Calculated properties

At the r2SCAN+rVV10 level, Ba$_{2}$Se$_{3}$ (Cmc2$_{1}$) shows an electron mass (along b) of 0.15 m_e and an electron mass (along c) of 3.8 m_e.
According to r2SCAN, Nb$_{4}$Rh$_{5}$Bi$_{5}$ (I$\bar{4}$) has an electron mass (in the ab plane) of 1.4 m_e and an electron mass (along c) of 0.33 m_e.
At the r2SCAN+rVV10 level, K4VS4 (P42/nmc) shows an electron mass (in the ab plane) of 6.3 m_e and an electron mass (along c) of 7.2 m_e.
At the r2SCAN+rVV10 level, Rb$_{3}$Sr$_{2}$NpSe$_{6}$ (C2/m) shows an electron mass (along a) of 1.3 m_e and an electron mass (along b) of 21 m_e.
According to r2SCAN, Li$_{3}$PmBi$_{2}$S$_{6}$ (C2/m) has an electron mass (at 3° from a) of 0.40 m_e, an electron mass (along b) of 0.43 m_e and an electron mass (at 3° from the normal to the ab plane) of 4.3 m_e.
At the r2SCAN+U level, indium manganite (P6$_{3}$cm) shows an electron mass (in the ab plane) of 0.61 m_e and an electron mass (along c) of 3.1 m_e.
According to r2SCAN+U, La3CoO6 (Cmc21) has an electron mass (along b) of 22 m_e, an electron mass (along a) of 22 m_e and an electron mass (along c) of 27 m_e.
According to r2SCAN+U, Co$_{2}$O(PO$_{4}$) (C2/c) has an electron mass (at 8° from c) of 2.7 m_e, an electron mass (along b) of 12 m_e and an electron mass (at 8° from the normal to the bc plane) of 17 m_e.
At the r2SCAN level, NaLaTe$_{2}$O$_{8}$ (I$\bar{4}$) shows an electron mass (in the ab plane) of 0.54 m_e and an electron mass (along c) of 0.55 m_e.
According to r2SCAN, CaBeB$_{2}$O$_{5}$ (P2$_{1}$/c) has an electron mass (along b) of 0.74 m_e, an electron mass (at 13° from a) of 1.0 m_e and an electron mass (at 13° from the normal to the ab plane) of 1.3 m_e.
At the r2SCAN+rVV10 level, Tl$_{2}$CaCeSe$_{4}$ (P2/m) shows an electron mass (along b) of 9.2 m_e and an electron mass (along [101]) of 37 m_e.
According to r2SCAN+rVV10, RbCdInP$_{2}$ (C2/m) has an electron mass (along b) of 0.12 m_e, an electron mass (at 9° from the normal to the bc plane) of 0.19 m_e and an electron mass (at 9° from c) of 0.28 m_e.
According to r2SCAN, AlRhSe$_{3}$ (Pnma) has an electron mass (along b) of 0.87 m_e, an electron mass (along a) of 1.1 m_e and an electron mass (along c) of 1.2 m_e.
At the r2SCAN+U level, Y$_{2}$NiRhO$_{6}$ (C2/m) shows an electron mass (along b) of 2.6 m_e, an electron mass (at 2° from c) of 2.7 m_e and an electron mass (at 2° from the normal to the bc plane) of 5.9 m_e.
According to r2SCAN, Mg3HgO4 (Pmn21) has an electron mass (along a) of 0.31 m_e, an electron mass (along c) of 0.34 m_e and an electron mass (along b) of 0.37 m_e.
According to r2SCAN, BaSrCl$_{2}$F$_{2}$ (P4mm) has an electron mass (in the ab plane) of 0.47 m_e and an electron mass (along c) of 1.2 m_e.
At the r2SCAN+rVV10 level, CsSBr$_{2}$ (C2) shows an electron mass (at 9° from [10−1]) of 5.7 m_e, an electron mass (along b) of 10 m_e and an electron mass (at 25° from [101]) of 18 m_e.
According to r2SCAN, SrPbTeO$_{6}$ (P$\bar{3}$1c) has an electron mass (in the ab plane) of 0.40 m_e and an electron mass (along c) of 0.67 m_e.
At the r2SCAN level, LaCuO2 (P63/mmc) shows an electron mass (in the ab plane) of 0.82 m_e and an electron mass (along c) of 1.2 m_e.
At the r2SCAN+rVV10 level, C$_{7}$H$_{7}$N$_{5}$O$_{2}$S (P$\bar{1}$) shows an electron mass (at 14° from the normal to the bc plane) of 4.6 m_e, an electron mass (at 16° from [011]) of 6.3 m_e and an electron mass (at 14° from [1−11]) of 24 m_e.
At the r2SCAN level, Sr$_{2}$OsN$_{4}$ (P2$_{1}$/m) shows an electron mass (along b) of 0.83 m_e, an electron mass (along c) of 1.1 m_e and an electron mass (normal to the bc plane) of 2.6 m_e.
At the r2SCAN level, Ba$_{4}$Ti$_{2}$IrO$_{10}$ (Cmce) shows an electron mass (along c) of 12 m_e and an electron mass (along b) of 37 m_e.
At the r2SCAN+U level, BaEr$_{2}$CoO$_{5}$ (Immm) shows an electron mass (along c) of 0.59 m_e, an electron mass (along a) of 0.72 m_e and an electron mass (along b) of 1.1 m_e.
At the r2SCAN+rVV10 level, C$_{12}$H$_{13}$N$_{3}$O$_{3}$ (P$\bar{1}$) shows an electron mass (at 9° from c) of 12 m_e and an electron mass (at 9° from the normal to the bc plane) of 25 m_e.
According to r2SCAN+rVV10, C$_{11}$H$_{15}$N$_{3}$O$_{2}$ (C2/c) has an electron mass (along c) of 1.4 m_e.
According to r2SCAN+rVV10, Cs$_{2}$CoCrS$_{4}$ (Fddd) has an electron mass (along a) of 2.3 m_e, an electron mass (along b) of 9.7 m_e and an electron mass (along c) of 23 m_e.
At the r2SCAN level, Pb2YbSbO6 (C2/m) shows an electron mass (at 14° from [10−1]) of 10 m_e, an electron mass (at 20° from [101]) of 29 m_e and an electron mass (along b) of 29 m_e.
According to r2SCAN+rVV10, MgNpBr$_{6}$ (C2/m) has an electron mass (along [101]) of 2.8 m_e.
At the r2SCAN+rVV10 level, BiPCl (C2/m) shows an electron mass (along b) of 0.21 m_e, an electron mass (at 3° from [10−1]) of 0.54 m_e and an electron mass (at 13° from [101]) of 1.1 m_e.
At the r2SCAN level, Rb$_{2}$KRhF$_{6}$ (I4/m) shows an electron mass (in the ab plane) of 6.4 m_e and an electron mass (along c) of 2.6 m_e.
At the r2SCAN+U level, NaFe(SeO$_{3}$)$_{2}$ (Pnma) shows an electron mass (along b) of 3.1 m_e and an electron mass (along c) of 16 m_e.
At the r2SCAN+rVV10 level, Tl$_{2}$PbPaCl$_{8}$ (Pmmm) shows an electron mass (along b) of 40 m_e.